First-principles data

Within r2SCAN, a Ga atom (bonded to 4 O at 1.81 to 1.88 Å) (the higher in coupling of 2 such) in amorphous indium gallium oxide with an atomic In:Ga ratio of 1:1 (defect-free quenched configuration #7) (remark: such values missed their lab check; a learned potential made the glass) is found to have a quadrupole interaction constant C_Q of the ⁷¹Ga nucleus of 19.1 MHz and a quadrupolar asymmetry parameter η_Q of 0.41. diffusion of the interstitial H along the Σ7 (321)[-111] symmetric tilt grain boundary in CsCl-type RuAl was studied in RPBE (remark: not checked against measurements), where its segregation energy of the defect from the RuAl lattice interior (negative = trapped at the boundary) equals -0.40 eV. Within HSE06 ΔSCF on r2SCAN+rVV10 geometries, a Cl atom (bonded to Mo, and to Ti of the surface; Cl-Mo 2.86 Å, Cl-surface Ti 2.39 Å) of intact adsorbed MoOCl4 on bare anatase TiO2(101) (coverage 0.86 per nm²) (remark: its lab check passed, but had no case like this; partly dissociated, with a bond stretched by over 18%; at best metastable, as a reacted form is lower) is found to have a Cl 2p3/2 core-level binding energy (CLBE, from the surface's pre-adsorption vacuum level, aligned to one measured peak) of 203.42 eV. Within ωB97M-V/C-PCM//B3LYP-D4, aqueous-phase scission of the silicon–oxygen bond in Si(OSiH3)F2-OSiH3 (a molecular model for SiO2) by H3PO4 (associative pathway, 2 additional explicit waters, etchant concentration 1 mol/L) (remark: this method missed its lab check) is found to have an effective activation Gibbs energy at 25 °C (maximum rise above the lowest preceding minimum, reactants included) of 65.6 kJ mol⁻¹ and a log10 of the Eyring rate constant per bond (s⁻¹) at 25 °C and 1 M etchant of 1.3. Sb on Y's site in cubic Y2O3 (Ia-3) (on the Y site with 6 O neighbours at a mean 2.28 Å, net spin 0 μB at charge +2 and 1 μB at charge +1) was studied in HSE06 (remark: one charge is never the lowest (negative U); the host also self-traps holes; such energies were too low in their lab check), where its vertical emission energy for recombination of a valence band hole with the defect in charge state +1 equals 1.98 eV and its vertical photoionization energy for hole emission from charge state +2 equals 4.92 eV. Within PBEsol on r2SCAN+rVV10 geometries, Sr in place of Hf paired with a vacancy of O at the 180° domain wall on (100) in polar orthorhombic (Pca21) Hf0.5Zr0.5O2 (with the tetragonal pattern reversed and the polar layers in register, cations ordered in planes that alternate along c, charge 0, defect at (0, 0, 0) and (0.25, -0.25, 0.25) of the non-polar parent's cell, 3-fold O site, one defect per 51 Å² of wall) (remark: not checked against measurements; the wall slides freely from some places) is found to have a defect–domain-wall binding energy (positive = attractive) of 1.156 eV. An ordered monolayer of the phosphonic acid C4H11O3P (R-PO(OH)2 → RPO3H* + H*, R = butyl, H* on a surface anion) on bare β-Ga2O3(010) was studied in rev-vdW-DF2 (remark: this kind of calculation missed its lab check; at one density or more, protons moved, so the layer isn't quite the equation's product; at one density or more, includes a rearrangement of the surface), where its molecular areal density of lowest energy per molecule (candidates 1.46, 2.91 and 4.37) equals 1.46 molecules/nm². Within r2SCAN+rVV10, a gain peak (mostly the rock of CH3 bonded to N) in the infrared difference spectrum (after less before, reacting groups only, field normal to the surface, 20 cm-1 line width) of the step B-O-H* + Hf(NMe2)4 → B-O-Hf(NMe2)3* + HNMe2 (earlier: BCl3 binds at O-H and loses Cl as HCl, then H2O replaces the grafted group's Cl with OH, releasing HCl (twice)) on (101) surface of α-cristobalite SiO2 with 4.9 Q³ silanols/nm² (slab model with a cell area of 1.6 nm²) (remark: such values missed their lab check in r2SCAN+rVV10; the product may have lower forms) is found to have a harmonic frequency of 1274 cm^-1. Si–N bond cleavage by aqueous HF2⁻ in the silicon nitride cluster model SiF3-N(SiH3)2 (with 4 extra explicit water molecules and 1 M etchant, via an associative route other than the lowest route identified) was studied in ωB97M-V/SMD//B3LYP-D4 (remark: this method missed its lab check; ωB97M-V's Si-N barriers are far below those from measured etch rates), where its effective activation Gibbs energy at 25 °C (maximum rise above the lowest preceding minimum, reactants included) equals 34.4 kJ mol⁻¹. The recoil ejection of HfF from the surface of hydroxylated monoclinic HfO2(-111), with 2.3 terminal OH and 2.3 bridging OH per nm², then modified (OH replaced by F: 3.1 per nm²) (kick along the outward normal to the group HfF as a whole with ligands that it shared with its neighbours, which has 6 Hf-O and 1 F-Hf bonds to the surface and whose Hf lies 2.66 Å below the highest atom, 1.31 nm² cell at 0 K) was studied in r2SCAN molecular dynamics (remark: not checked against measurements; may be off, as the trajectory didn't conserve energy well), where its estimated outward kinetic energy E_k retained by HfFO2 after ejection by a recoil of 22.49 eV equals 1.66 eV. Within r2SCAN, a La atom occupying a Si lattice site (LaSi) in CoSi2 (cobalt disilicide) (Fm-3m, no. 225) is found to have a partial charge on lanthanum from Bader analysis of 0.98 e, a local magnetic moment on La of 0 μ_B, a defect relaxation volume of 19.8 Å3, a shortest lanthanum-cobalt distance of 2.44 Å and a shortest lanthanum-silicon distance of 2.87 Å. A defect pair of a N atom occupying an O lattice site and Cu in an interstitial position (N_O–Cu_i) in corundum (aluminum(III) oxide) (charge +2, spin 1, about C1 symmetry, nucleus: Al with 5 O at 1.83 to 1.99 Å and 1 N at 2.03 Å, 3.65 Å from the atom with the most spin) was studied in r2SCAN on HSE06 geometries (remark: the isotropic part lacks core polarization), where its isotropic hyperfine parameter a for ²⁷Al equals 5.67 MHz and its axial part b of the aluminum-27 hyperfine interaction (A∥ = A_iso + 2b) equals 1.49 MHz. the homogeneous gas reaction in which IrCl(CO)3 oxidatively adds CH4 to afford IrH(CH3)Cl(CO)3 was studied in ωB97X-D3(BJ), where its ΔS of reaction at 1 bar and 298 K equals -137.9 J/(mol K) and its change in zero-point energy on reaction equals 4.0 kJ mol⁻¹. A defect pair of a Cd atom occupying a Ga lattice site and an O atom occupying a P lattice site (CdGa–OP) in GaP (gallium monophosphide) (-1 charge state, S = 1/2, near-C3v symmetry) was studied in DD-PBE0 on HSE06 geometries (remark: this charge is never the stable one; probably depends on the cell's size), where its combined contribution of all cadmium atoms to the net spin magnetisation equals 0.05 electrons, its combined contribution of all gallium atoms to the net spin magnetisation equals 0.50 electrons, its combined contribution of all oxygen atoms to the net spin magnetisation equals 0.09 electrons and its combined contribution of all phosphorus atoms to the net spin magnetisation equals 0.36 electrons. Within PBE0-D3(BJ)/SMD//B3LYP-D4, the aqueous cleavage of the Ga-N bond of Ga(OH)F(H2O)-NHGa(OH)2(H2O) (a cluster model of GaN) by HF2⁻ (3 further explicit waters, etchant at 1 mol/L, a path on which the metal first binds the new group) (remark: this method missed its lab check; the metal has fewer neighbors than in many solids, so may react far more easily than its film; the metal may hold too few waters; ωB97M-V's barriers on metals are below measured ones; forms with a further bridge, which can be much lower, were left out) is found to have an effective activation Gibbs energy at 25 °C (maximum rise above the lowest preceding minimum, reactants included) of 62.4 kJ mol⁻¹ and a log10 of the Eyring rate constant per bond (s⁻¹) at 25 °C and 1 M etchant of 1.9. Within HSE06, a Ca atom occupying a Sn lattice site (CaSn) in rutile tin(IV) oxide (charge 0, spin 1, about C2v symmetry, nucleus: Ca with 6 O at 2.17 to 2.38 Å, part of the defect, 2.38 Å from the atom with the most spin) (remark: the isotropic part lacks core polarization) is found to have an A_iso(⁴³Ca) of 2.35 MHz and an anisotropic ⁴³Ca hyperfine constant b (A∥ = a + 2b) of 0.08 MHz.